{"formula": "the reaction RhCl(CO)2* → Rh(CO)2* + Cl* on Rh(211) precovered with 5.6 Cl per nm²", "case": "1.07 nm² cell", "xc": "harmonic transition-state theory on RPBE//rev-vdW-DF2", "remark": "any barrier to entering the layer is left out; no saddle, and the path may rise further; may be too fast, as any rise to the separated fragments isn't counted", "base-10 logarithm of the reaction probability per incident gas molecule at 300 °C, if not blocked by the layer": -0.5}
{"formula": "decomposition of adsorbed AlH(CH3)2 to adsorbed Al(CH3)2 and adsorbed H on aluminum-terminated θ-CuAl2(001) with 9.6 preadsorbed chlorine atoms per square nanometer", "case": "simulation cell of 1.46 nm² in the surface plane", "xc": "harmonic transition-state theory on rev-vdW-DF2", "remark": "this method missed its lab check on clean surfaces' barriers; the layer has a lower arrangement that the search missed; the surface itself rearranges; the layer rearranges into a higher form than its reference, and a lower one may exist; may include a further rebuilding of the surface; any barrier to entering the layer is left out", "base-10 logarithm of the reaction probability per incident gas molecule at 300 °C, if not blocked by the layer": 0.0}
{"formula": "reaction AlH3(N(CH3)3)* → AlH2(N(CH3)3)* + H* on Mo(110) precovered with 2.3 acac per nm²", "case": "1.75 nm² cell, acac: acetylacetonate", "xc": "harmonic transition-state theory on r2SCAN+rVV10//rev-vdW-DF2", "remark": "the same calculation in rev-vdW-DF2 missed its lab check on clean surfaces' barriers; the layer has a lower arrangement that the search missed; may be too fast, as any rise to the separated fragments isn't counted", "base-10 logarithm of the reaction probability per incident gas molecule at 300 °C, if not blocked by the layer": 0.0}
{"formula": "AlCl3* ⟶ AlCl2* + Cl* on a 8.6 nm⁻² Cl-precovered, Al-terminated Al3Ta(110) surface", "case": "simulation cell of 1.4 nm² in the surface plane", "xc": "harmonic transition-state theory on RPBE//rev-vdW-DF2", "remark": "the layer has a lower arrangement that the search missed; the barrier may be far too high, as the path may not begin at the reactant's lowest pose; the surface itself rearranges; may include a further rebuilding of the surface; no saddle, and the path may rise further; may be too fast, as any rise to the separated fragments isn't counted", "base-10 logarithm of the reaction probability per incident gas molecule at 300 °C, if not blocked by the layer": -33.1}
{"formula": "SiH4* → SiH3* + H* on Si-terminated tetragonal WSi2(112) with 14.5 preadsorbed Si atoms/nm²", "case": "simulation cell of 1.24 nm² in the surface plane", "xc": "harmonic transition-state theory on optB88-vdW//rev-vdW-DF2", "remark": "the same calculation in rev-vdW-DF2 missed its lab check on clean surfaces' barriers; the surface itself rearranges; the layer rearranges into a lower form than its reference; the search may have missed a lower arrangement of the layer", "log10 of the reactive uptake coefficient per gas-surface collision at T = 300 °C": -1.7}
{"formula": "acac dissociation from adsorbed Ir(acac)(CO)2 into Ir(CO)2* + acac* on O-precovered Ir(111) (7.4 O/nm²)", "case": "1.61 nm² cell, acac: acetylacetonate", "xc": "harmonic transition-state theory on RPBE//rev-vdW-DF2", "remark": "the barrier may be far too high, as the path may not begin at the reactant's lowest pose; DFT didn't follow the whole path; may be too fast, as any rise to the separated fragments isn't counted", "base-10 logarithm of the reaction probability per incident gas molecule at 300 °C, if not blocked by the layer": -26.2}
{"formula": "reaction TiCpCl3* → TiCl3* + (Cp)* on Al-terminated γ-TiAl(110) precovered with 6.6 H per nm²", "case": "simulation cell of 1.37 nm² in the surface plane", "xc": "harmonic transition-state theory on RPBE//rev-vdW-DF2", "remark": "counts from the reactant's rearranged layer; the top may be too high, as its layer is in a higher form than the reactant's; DFT didn't follow the whole path; may be too fast, as any rise to the separated fragments isn't counted", "base-10 logarithm of the reaction probability per incident gas molecule at 300 °C, if not blocked by the layer": -10.9}
{"formula": "the reaction Ru(PF3)5* → Ru(PF3)4* + PF3* on Ru(0001) precovered with 5.0 O per nm²", "case": "1.59 nm² cell", "xc": "harmonic transition-state theory on RPBE//rev-vdW-DF2", "remark": "the barrier may be too high, as the path starts above the reactants' lowest state; may be too fast, as any rise to the separated fragments isn't counted; further bonds break past the saddle", "base-10 logarithm of the reaction probability per incident gas molecule at 300 °C, if not blocked by the layer": -37.8}
{"formula": "SiH3Cl(ads) → SiH2Cl(ads) + H(ads) on Si-terminated RhSi(011), MnP structure with axes b < a < c, at an F precoverage of 15.2 nm⁻²", "case": "simulation cell of 1.58 nm² in the surface plane", "xc": "harmonic transition-state theory on RPBE//rev-vdW-DF2", "remark": "the layer has a lower arrangement that the search missed; the surface itself rearranges; counts from the reactant's rearranged layer; the top may be too high, as its layer is in a higher form than the reactant's; may include a further rebuilding of the surface; the layer is metastable; a lower path, on which other bonds change too, may exist; only an estimate, as no saddle converged; may be too fast, as any rise to the separated fragments isn't counted; a reactant or product has no intact minimum", "base-10 logarithm of the reaction probability per incident gas molecule at 300 °C, if not blocked by the layer": -33.9}
{"formula": "the reaction H2O* → OH* + H* on Al/Rh-terminated RhAl(110) precovered with 3.0 AlCl per nm²", "case": "1.01 nm² cell", "xc": "harmonic transition-state theory on rev-vdW-DF2", "remark": "this method missed its lab check on clean surfaces' barriers; the search may have missed a lower arrangement of the layer; any barrier to entering the layer is left out", "base-10 logarithm of the reaction probability per incident gas molecule at 300 °C, if not blocked by the layer": -1.9}
{"formula": "TaI5* dissociation to TaI4* + I* on the (10-12) face of Si-terminated TaSi2 carrying 6.5 CH3 per nm²", "case": "simulation cell of 1.53 nm² in the surface plane", "xc": "harmonic transition-state theory on rev-vdW-DF2", "remark": "this method missed its lab check on clean surfaces' barriers; the surface itself rearranges; any barrier to entering the layer is left out; may be too fast, as any rise to the separated fragments isn't counted", "base-10 logarithm of the reaction probability per incident gas molecule at 300 °C, if not blocked by the layer": -0.3}
{"formula": "the reaction AlCl3* → AlCl2* + Cl* on Al-terminated RuAl(100) precovered with 5.6 Cl per nm²", "case": "1.07 nm² cell", "xc": "harmonic transition-state theory on r2SCAN+rVV10//rev-vdW-DF2", "remark": "the same calculation in rev-vdW-DF2 missed its lab check on clean surfaces' barriers; the saddle has no imaginary mode on a rigid slab; the search may have missed a lower arrangement of the layer; any barrier to entering the layer is left out; may be too fast, as any rise to the separated fragments isn't counted", "base-10 logarithm of the reaction probability per incident gas molecule at 300 °C, if not blocked by the layer": 0.0}
{"formula": "the reaction SiHCl3* → SiHCl2* + Cl* on Si-terminated C54-TiSi2(111) precovered with 5.9 I per nm²", "case": "1.36 nm² cell", "xc": "harmonic transition-state theory on RPBE//rev-vdW-DF2", "remark": "the layer has a lower arrangement that the search missed; the surface itself rearranges; only an estimate, as no saddle converged", "base-10 logarithm of the reaction probability per incident gas molecule at 300 °C, if not blocked by the layer": -31.8}
{"formula": "SiCl4* → SiCl3* + Cl* on a CoSi(100) slab (Co/Si-terminated) with a preadsorbed Cp coverage of 1.9 nm⁻²", "case": "simulation cell of 1.56 nm² in the surface plane", "xc": "harmonic transition-state theory on optB88-vdW//rev-vdW-DF2", "remark": "the same calculation in rev-vdW-DF2 missed its lab check on clean surfaces' barriers; any barrier to entering the layer is left out; DFT didn't follow the whole path; may be too fast, as any rise to the separated fragments isn't counted", "base-10 logarithm of the reaction probability per incident gas molecule at 300 °C, if not blocked by the layer": -0.2}
{"formula": "splitting of surface-bound Ti(CH3)Cl3 into adsorbed Ti(CH2)Cl3 and one hydrogen adatom on the aluminum-terminated (110) face of Al3Ti precovered with 10.0 chlorine atoms per square nanometer", "case": "simulation cell of 1.4 nm² in the surface plane", "xc": "harmonic transition-state theory on r2SCAN+rVV10//rev-vdW-DF2", "remark": "the same calculation in rev-vdW-DF2 missed its lab check on clean surfaces' barriers; the layer has a lower arrangement that the search missed; the surface itself rearranges; the layer rearranges into a higher form than its reference, and a lower one may exist; may include a further rebuilding of the surface; a lower path may have been missed; may be too fast, as any rise to the separated fragments isn't counted", "base-10 logarithm of the reaction probability per incident gas molecule at 300 °C, if not blocked by the layer": -21.1}
{"formula": "the reaction MoBr4* → MoBr3* + Br* on Si-terminated tetragonal MoSi2(112) precovered with 6.5 Br per nm²", "case": "1.24 nm² cell", "xc": "harmonic transition-state theory on optB88-vdW//rev-vdW-DF2", "remark": "the same calculation in rev-vdW-DF2 missed its lab check on clean surfaces' barriers; the layer has a lower arrangement that the search missed; the saddle has no imaginary mode on a rigid slab; the surface itself rearranges; the layer rearranges into a higher form than its reference, and a lower one may exist; getting through the layer probably has a higher barrier; may be too fast, as any rise to the separated fragments isn't counted", "base-10 logarithm of the reaction probability per incident gas molecule at 300 °C, if not blocked by the layer": -17.3}
{"formula": "the reaction SiH4* → SiH3* + H* on Si-terminated PtSi(011) (axes b < a < c) precovered with 10.1 F per nm²", "case": "1.58 nm² cell", "xc": "harmonic transition-state theory on RPBE//rev-vdW-DF2", "remark": "the layer has a lower arrangement that the search missed; the surface itself rearranges; counts from the reactant's rearranged layer; the top may be too high, as its layer is in a higher form than the reactant's; may include a further rebuilding of the surface; the barrier may be too low, as DFT didn't follow the whole path", "base-10 logarithm of the reaction probability per incident gas molecule at 300 °C, if not blocked by the layer": -17.9}
{"formula": "Ni(iPr-amd)2* -> Ni(CH3CH(CH3)NC(CH3)NC(CH3)CH3)(iPr-amd)* + H* on NiAl(110) (Al/Ni termination) precovered with 4.9 C2H5 per nm²", "case": "1.64 nm² cell, iPr-amd: N,N'-diisopropylacetamidinate", "xc": "harmonic transition-state theory on RPBE//rev-vdW-DF2", "remark": "the barrier may be too high, as the path starts above the reactants' lowest state; may be too fast, as any rise to the separated fragments isn't counted", "base-10 logarithm of the reaction probability per incident gas molecule at 300 °C, if not blocked by the layer": -34.4}
{"formula": "reaction Ni(CO)4* → Ni(CO)3* + CO* on Ni-terminated δ-Ni2Si(100) (axes b < a < c) precovered with 7.6 H per nm²", "case": "simulation cell of 1.05 nm² in the surface plane", "xc": "harmonic transition-state theory on optB88-vdW//rev-vdW-DF2", "remark": "the same calculation in rev-vdW-DF2 missed its lab check on clean surfaces' barriers; the barrier may be too high, as the path starts above the reactants' lowest state; the layer rearranges into a higher form than its reference, and a lower one may exist; may be too fast, as any rise to the separated fragments isn't counted", "base-10 logarithm of the reaction probability per incident gas molecule at 300 °C, if not blocked by the layer": 0.0}